First-principles data

Q: What does RPBE give for hexagonal RhB (P63/mmc, no. 194) (remark: not checked against measurements)?
A: The ρ₀λ product along a (constant mean free path approximation) is 22.7 ×10⁻¹⁶ Ω m², the (ρ₀λ)_c, constant mean free path is 13.5 ×10⁻¹⁶ Ω m² and the directionally averaged resistivity–mean free path product, constant-λ approximation is 18.5 ×10⁻¹⁶ Ω m².

Task: estimate the DFT (PBEsol) result for body-centered cubic Na (r2SCAN structure).
Answer: ρ₀λ figure of merit in the constant-mean-free-path approximation 14.3 ×10⁻¹⁶ Ω m²

Q: What does r2SCAN meta-GGA give for tetragonal La3Ga4Cl (I4/mcm, no. 140) (r2SCAN structure)?
A: The ρ₀λ product along a (constant mean free path approximation) is 39.4 ×10⁻¹⁶ Ω m², the (ρ₀λ)_c, constant mean free path is 28.1 ×10⁻¹⁶ Ω m² and the ρλ product (constant mean free path, from the direction-averaged conductivity) is 34.8 ×10⁻¹⁶ Ω m².

Q: What does TASK give for LuPd2Si2 (I4/mmm) (remark: not checked against measurements)?
A: The ρ₀λ product along a (constant mean free path approximation) is 14.5 ×10⁻¹⁶ Ω m², the (ρ₀λ)_c, constant mean free path is 7.54 ×10⁻¹⁶ Ω m² and the directionally averaged resistivity–mean free path product, constant-λ approximation is 11.1 ×10⁻¹⁶ Ω m².

Task: estimate the LAK result for La4CoCd (F-43m) (r2SCAN structure).
Answer: ρ₀λ figure of merit in the constant-mean-free-path approximation 46.0 ×10⁻¹⁶ Ω m²

Task: estimate the RPBE result for tetragonal Au2Be (I4/mmm, no. 139) (remark: not checked against measurements).
Answer: ρ₀λ product along a (constant mean free path approximation) 9.00 ×10⁻¹⁶ Ω m², (ρ₀λ)_c, constant mean free path 8.97 ×10⁻¹⁶ Ω m² and directionally averaged resistivity–mean free path product, constant-λ approximation 8.99 ×10⁻¹⁶ Ω m²

Task: estimate the r²SCAN + SOC result for LaRh6Ge4 (P-6m2) (r2SCAN structure).
Answer: ρ₀λ product along a (constant mean free path approximation) 25.6 ×10⁻¹⁶ Ω m², (ρ₀λ)_c, constant mean free path 17.9 ×10⁻¹⁶ Ω m² and ρλ product (constant mean free path, from the direction-averaged conductivity) 22.3 ×10⁻¹⁶ Ω m²

Task: estimate the DFT (PBEsol) result for Cu7Cd4As (Pnnm) (r2SCAN structure, axes c < a < b).
Answer: ρ₀λ product along a (constant mean free path approximation) 17.6 ×10⁻¹⁶ Ω m², resistivity–mean free path product for transport along b, constant-λ approximation 15.2 ×10⁻¹⁶ Ω m², (ρ₀λ)_c, constant mean free path 16.7 ×10⁻¹⁶ Ω m² and ρλ product (constant mean free path, from the direction-averaged conductivity) 16.4 ×10⁻¹⁶ Ω m²

Q: What does r2SCAN meta-GGA give for orthorhombic KHg2 (Imma, no. 74) (r2SCAN structure, axes a < b < c)?
A: The ρ₀λ product along a (constant mean free path approximation) is 18.1 ×10⁻¹⁶ Ω m², the resistivity–mean free path product for transport along b, constant-λ approximation is 15.7 ×10⁻¹⁶ Ω m², the (ρ₀λ)_c, constant mean free path is 22.0 ×10⁻¹⁶ Ω m² and the ρλ product (constant mean free path, from the direction-averaged conductivity) is 18.3 ×10⁻¹⁶ Ω m².

Task: estimate the r2SCAN meta-GGA result for orthorhombic La2Ni2In (Pbam, no. 55) (r2SCAN structure, axes c < a < b).
Answer: ρ₀λ product along a (constant mean free path approximation) 32.3 ×10⁻¹⁶ Ω m², resistivity–mean free path product for transport along b, constant-λ approximation 24.1 ×10⁻¹⁶ Ω m², (ρ₀λ)_c, constant mean free path 14.9 ×10⁻¹⁶ Ω m² and ρλ product (constant mean free path, from the direction-averaged conductivity) 21.5 ×10⁻¹⁶ Ω m²

Task: estimate the HSE06 hybrid DFT result for chalcopyrite TlCuSe2 (r2SCAN structure) (remark: its Fermi surface is small, so slight doping could change this greatly; it has a gap, or nearly one, in some functional, so may be no metal).
Answer: ρ₀λ product along a (constant mean free path approximation) 5420 ×10⁻¹⁶ Ω m², (ρ₀λ)_c, constant mean free path 8650 ×10⁻¹⁶ Ω m² and ρλ product (constant mean free path, from the direction-averaged conductivity) 6190 ×10⁻¹⁶ Ω m²

Q: What does r²SCAN + SOC give for tetragonal LaIrIn5 (P4/mmm, no. 123) (r2SCAN structure)?
A: The ρ₀λ product along a (constant mean free path approximation) is 16.6 ×10⁻¹⁶ Ω m², the (ρ₀λ)_c, constant mean free path is 26.5 ×10⁻¹⁶ Ω m² and the ρλ product (constant mean free path, from the direction-averaged conductivity) is 19.0 ×10⁻¹⁶ Ω m².

Task: estimate the r2SCAN meta-GGA result for Hf2Pd2In (P4/mbm) (r2SCAN structure).
Answer: ρ₀λ product along a (constant mean free path approximation) 33.0 ×10⁻¹⁶ Ω m², (ρ₀λ)_c, constant mean free path 8.16 ×10⁻¹⁶ Ω m² and ρλ product (constant mean free path, from the direction-averaged conductivity) 16.4 ×10⁻¹⁶ Ω m²

Task: estimate the DFT (PBEsol) result for cubic NbO (Pm-3m, no. 221) (r2SCAN structure).
Answer: ρ₀λ figure of merit in the constant-mean-free-path approximation 10.3 ×10⁻¹⁶ Ω m²

Task: estimate the r²SCAN + SOC result for PuNi3-type YIr3 (r2SCAN structure).
Answer: ρ₀λ product along a (constant mean free path approximation) 20.3 ×10⁻¹⁶ Ω m², (ρ₀λ)_c, constant mean free path 23.5 ×10⁻¹⁶ Ω m² and ρλ product (constant mean free path, from the direction-averaged conductivity) 21.2 ×10⁻¹⁶ Ω m²

Q: What does LAK give for orthorhombic W2NiB2 (Immm, no. 71) (r2SCAN structure, axes a < b < c)?
A: The ρ₀λ product along a (constant mean free path approximation) is 17.9 ×10⁻¹⁶ Ω m², the resistivity–mean free path product for transport along b, constant-λ approximation is 17.8 ×10⁻¹⁶ Ω m², the (ρ₀λ)_c, constant mean free path is 18.3 ×10⁻¹⁶ Ω m² and the ρλ product (constant mean free path, from the direction-averaged conductivity) is 18.0 ×10⁻¹⁶ Ω m².